First-principles data

## CsK$_{3}$Ag$_{4}$F$_{12}$ (P422)
GGA-PBEsol results
density of electronic states g(E) within roughly 0.4 eV on either side of the Fermi level: 0.269 states/eV per atom
CsAgF$_{3}$–KAgF$_{3}$ mixing energy (I4/mcm endmembers as reference): 0.338 meV/atom

## Hf3ScZn2Al6 (R3m)
HSE results
density of electronic states g(E) within roughly 0.4 eV on either side of the Fermi level: 0.386 states/eV per atom

## Ti$_{3}$Mo$_{3}$Ge$_{2}$Si (P31m)
DFT-LDA results
density of electronic states g(E) within roughly 0.4 eV on either side of the Fermi level: 0.805 states/eV per atom

## YbPd$_{2}$Si$_{2}$ (I4/mmm), neutral vacancy on the Yb sublattice, supercell of 25 atoms
GGA-PBEsol results
density of electronic states g(E) within roughly 0.4 eV on either side of the Fermi level: 0.518 states/eV per atom

## V5Al3 (C2/m), Nb substituting for V (next to 4 Al and 8 V), 1 in 20
HSE03+SOC results
density of electronic states g(E) within roughly 0.4 eV on either side of the Fermi level: 0.590 states/eV per atom

## LaAuIn$_{5}$ (P4/mmm)
HSE12s results
density of electronic states g(E) within roughly 0.4 eV on either side of the Fermi level: 0.377 states/eV per atom

## AuCu5Sn4Bi2 (P3m1), Si substituting for Bi (next to 6 Cu), 1 in 6
GGA-PBEsol results
density of electronic states g(E) within roughly 0.4 eV on either side of the Fermi level: 0.386 states/eV per atom

## Y₄SnSbS₂ (P2/m, No. 10)
rVV10 results
density of electronic states g(E) within roughly 0.4 eV on either side of the Fermi level: 0.354 states/eV per atom

## CsCl-type cobalt monosilicide (Pm$\bar{3}$m), Ti substituting for Co, 6.25% Ti substitution
r2SCAN+rVV10 results
remark: doubtful
density of electronic states g(E) within roughly 0.4 eV on either side of the Fermi level: 0.316 states/eV per atom
spin polarization ratio near the Fermi energy: -8.43 %
total magnetization of the cell: 11.08 μ_B
largest atomic spin magnetic moment: 0.949 μ_B

## Nb₂WVS₈ (Pmm2), neutral niobium vacancy (site 2 of 2), cell size N_atoms = 24
r²SCAN results
remark: doubtful: the cells may be in different spin or electronic states, so their differences needn't come from the stated change
density of electronic states g(E) within roughly 0.4 eV on either side of the Fermi level: 0.313 states/eV per atom
total magnetization of the cell: 2.084 μ_B

## Mn6Fe3Co2Ni (Cm)
HSE results
density of electronic states g(E) within roughly 0.4 eV on either side of the Fermi level: 0.812 states/eV per atom

## Ti3SiGe2 (P63/mmc), neutral Ti vacancy (next to 6 Ge), 36-atom cell
HISS results
density of electronic states g(E) within roughly 0.4 eV on either side of the Fermi level: 0.281 states/eV per atom

## ZrTe (P-6m2), W substituting for Zr, 1 in 18
HSE results
density of electronic states g(E) within roughly 0.4 eV on either side of the Fermi level: 0.295 states/eV per atom

## La$_{2}$Ag$_{3}$GaAl$_{4}$ (P$\bar{4}$m2), neutral vacancy on the Al sublattice (site 3 of 3), supercell of 30 atoms
HSE results
density of electronic states g(E) within roughly 0.4 eV on either side of the Fermi level: 0.442 states/eV per atom

## TiNbMo2 (F-43m), neutral Ti-on-Mo antisite (next to 4 Mo and 4 Ti), 32-atom cell
GGA-PBEsol results
density of electronic states g(E) within roughly 0.4 eV on either side of the Fermi level: 1.158 states/eV per atom

## Ti$_{4}$NbAl$_{11}$ (P4mm)
vdW-DF-C09 results
density of electronic states g(E) within roughly 0.4 eV on either side of the Fermi level: 0.434 states/eV per atom

## Ca3La3Pd4 (C2), neutral La vacancy (site 1 of 2), 30-atom cell
optB88-vdW results
density of electronic states g(E) within roughly 0.4 eV on either side of the Fermi level: 0.647 states/eV per atom

## Hf$_{6}$FeTe$_{2}$ (P31m)
vdW-DF3-opt2 results
density of electronic states g(E) within roughly 0.4 eV on either side of the Fermi level: 0.723 states/eV per atom

## MgLaSi$_{2}$ (I4$_{1}$/amd)
HSE results
density of electronic states g(E) within roughly 0.4 eV on either side of the Fermi level: 0.191 states/eV per atom

## Y8GeTe3Se3 (R-3m), I substituting for Te, 1 in 6
r²SCAN results
density of electronic states g(E) within roughly 0.4 eV on either side of the Fermi level: 0.427 states/eV per atom

## CrB-type ScSi (Cmcm)
GGA-PBEsol results
density of electronic states g(E) within roughly 0.4 eV on either side of the Fermi level: 0.527 states/eV per atom

## Ir3NiSi2 (P-4m2), Ge substituting for Si, 1 in 8
HSE results
density of electronic states g(E) within roughly 0.4 eV on either side of the Fermi level: 0.403 states/eV per atom

## Sr$_{2}$Au$_{3}$Ag (Fmmm)
r²SCAN results
density of electronic states g(E) within roughly 0.4 eV on either side of the Fermi level: 0.340 states/eV per atom

## Nb$_{2}$IrPdSi$_{2}$ (Pmc2$_{1}$), Ge substituting for Si (site 1 of 2), 1 out of 8
GGA-PBEsol results
density of electronic states g(E) within roughly 0.4 eV on either side of the Fermi level: 0.503 states/eV per atom

## TaMoS$_{3}$Se (P3m1), Sb substituting for Se (next to 3 Ta), 1 out of 6
HISS results
density of electronic states g(E) within roughly 0.4 eV on either side of the Fermi level: 0.261 states/eV per atom

## TaNb$_{2}$VN$_{4}$ (P$\bar{6}$m2), neutral antisite Ta on the vanadium sublattice, supercell of 32 atoms
HSE results
density of electronic states g(E) within roughly 0.4 eV on either side of the Fermi level: 0.050 states/eV per atom

## NbMo$_{3}$Se$_{8}$ (P$\bar{6}$m2), S substituting for Se (site 2 of 4), 1 out of 24
GFN1-xTB (tight binding) results
remark: doubtful: it relaxed to a cell whose proportions differ from the given one's by over 8%
density of electronic states g(E) within roughly 0.4 eV on either side of the Fermi level: 0.283 states/eV per atom

## VRuCoPt (Pmmm), neutral antisite Ru on the vanadium sublattice, supercell of 32 atoms
HSE results
density of electronic states g(E) within roughly 0.4 eV on either side of the Fermi level: 0.513 states/eV per atom

## Y$_{4}$ZrSi$_{3}$ (P$\bar{3}$1m), Hf substituting for Zr, 1 out of 4
HSE results
density of electronic states g(E) within roughly 0.4 eV on either side of the Fermi level: 0.479 states/eV per atom

## Fe3RhSb8 (P2/m)
OFR2 results
density of electronic states g(E) within roughly 0.4 eV on either side of the Fermi level: 0.559 states/eV per atom
spin polarization ratio near the Fermi energy: -22.71 %
largest atomic spin magnetic moment: 0.893 μ_B

## RuAg2Zn5 (C2/m), Ga substituting for Zn (next to 4 Ru and 8 Zn), 1 in 20
HSE03 results
remark: doubtful: the average over energy may be far from the value at the Fermi level itself, and can even change the other way
density of electronic states g(E) within roughly 0.4 eV on either side of the Fermi level: 0.308 states/eV per atom

## FeNiAl$_{2}$ (P4/mmm), Cu substituting for Ni, 1 out of 8
r²SCAN results
density of electronic states g(E) within roughly 0.4 eV on either side of the Fermi level: 0.542 states/eV per atom